DFT results

formula; case; method; remark; result
N on C's site near the interface of nitrided SiO2 on the polar faces of 4H-SiC; nitrided SiO2/4H-SiC interface 1 (Si face, (0001)), 3.8 Å into the 4H-SiC; DFT-HSE06; "one site in one model; a metastable level; this method missed its lab check"; Et − Ev (0/-1), 4H-SiC 3.11 eV
homogeneous gas reaction MoO2Cl2 + HBr → MoO(OH)BrCl2 (addition route); -; ωB97X-D3(BJ); -; "ΔrS(298 K, 1 bar) -133.5 J/(mol K); ΣZPE(products) − ΣZPE(reactants) 13.2 kJ/mol"